r2SCAN gives Sr17LaCoTi6Ge2O36 in I4mm a formation energy from the elements of -3.12 eV per atom.

HSE06+D3 predicts that Bi2OF4 in R-3m has a formation energy from the elements of -2.09 eV per atom.

r2SCAN+U predicts that monoclinic Gd<sub>3</sub>O<sub>14</sub>SbTi<sub>4</sub> in P2<sub>1</sub> has a formation energy from the elements of -3.31 eV per atom.

r2SCAN predicts that cubic VW in Pm-3m has a formation energy from the elements of -0.08 eV per atom.